DFT results

[GGA-PBEsol] Sn₂PbBaO₆ (space group No. 38), biaxially strained by -0.5% in the (001) plane: mean atomic volume = 14 A^3/atom